DFT-r2SCAN run on germanium dioxide, diffusion of the F(O)-V(O) complex, α-quartz, +1 charge state (remark: this method missed its lab check) finished: migration barrier in all three dimensions = 3.37 eV
RPA+ on HSE06's orbitals run on lanthanum oxide, Zn(i) diffusion, hexagonal, neutral (remark: this method missed its lab check) finished: migration barrier in the (0 0 1) plane = 0.99 eV
DFT-HSE06 run on rhombohedral lanthanum aluminate (space group R-3c, no. 167), Cu(i) diffusion, rhombohedral, +2 charge state, unpaired electrons: 1 finished: energy barrier for three-dimensional migration = 1.97 eV
DFT-HSE06 run on hafnium oxide, diffusion of the Ta(Hf)-V(Hf) complex, monoclinic, -3 charge state (remark: this method missed its lab check) finished: barrier height for migration in the [0 0 1] direction = 3.50 eV
r2SCAN on a learned potential's paths run on D03 Fe3Co, V(Fe) migration, path: the easiest finished: E_m = 1.06 eV
RPA+ on HSE06's orbitals run on tin dioxide, diffusion of the Sc(Sn)-V(Sn) complex, rutile, -5 charge state (remark: r2SCAN's barrier changed by -0.33 eV from the smaller supercell to the larger, so it may not be converged in the cell's size; The guest and the vacancy have formal charges of one sign, so they may repel, and be kept together only by the definition; r2SCAN's value in the smaller cell, where this and the later corrections are taken, differs from the larger cell's by 0.34 eV; this method missed its lab check) finished: migration barrier in all three dimensions = 2.63 eV
DFT-r2SCAN run on IGZO, B(i) diffusion, ordered crystalline, +3 charge state (remark: this method missed its lab check) finished: barrier height for migration in the [0 1 0] direction = 1.33 eV
CCSD(T) embedded in RPA+ run on AlN, S migration by the vacancy mechanism, wurtzite, on N's site, paired with a vacancy of N, charge +2 (remark: The guest and the vacancy have formal charges of one sign, so they may repel, and be kept together only by the definition; The program warned of gap_may_close; this method missed its lab check) finished: migration barrier in the (0 0 1) plane = 4.85 eV
DFT-HSE06 run on cubic boron nitride (space group F-43m, no. 216), diffusion of the Zr(B)-V(B) complex, zinc-blende, -2 charge state finished: energy barrier for three-dimensional migration = 5.23 eV
DFT-HSE06 run on monoclinic alumina (space group C2/m, no. 12), diffusion of the C(O)-V(O) complex, θ-phase, -2 charge state (remark: At the highest saddle the closed shell isn't the lowest electronic state) finished: ΔE_m ([0 1 0] direction) = 4.11 eV, energy at the top of the highest solute-atom jump = 3.08 eV
CCSD(T) embedded in RPA+ run on GaAs, B migration by the vacancy mechanism, zinc-blende, on Ga's site, paired with a vacancy of Ga, charge -3 (remark: this method missed its lab check) finished: migration barrier in all three dimensions = 3.00 eV
HSE06 on a learned potential's paths run on weberite strontium pyroantimonate, V(Sr) migration, ion charge: 2, path: the easiest finished: E_m = 1.71 eV